Computed values

Within SevenNet-l3i5 (machine-learned potential), LaYGa2 (space group Amm2) is found to have an average volume per atom of 26.2 Å3/atom. trigonal Ba₃SrTaNbSe₉ (space group P3m1) was studied in PBEsol, where its average volume per atom equals 30.3 Å3/atom.